Simulation summary

crystal & case & method & remark & core-level Rh 3d5/2 binding energy (from the Fermi level, calibrated to one measured line) [eV] & core-level Rh 3d5/2 binding-energy shift (relative to the substrate's own line) [eV] \\
\hline
bare Rh(111) & surface Rh atom (bonded to 9 Rh, and to Cl of the adsorbate; level with the adsorbate-free surface's top heavy atom; one of 6 alike) beside reacted WOCl4 (split into Cl2OW (on Rh) and 2 × Cl (on Rh)), coverage 1.01 per nm² & PBEsol ΔSCF on r2SCAN+rVV10 geometries & its lab check passed, but had no case like this; other products may be lower & 306.92 & -0.30 \\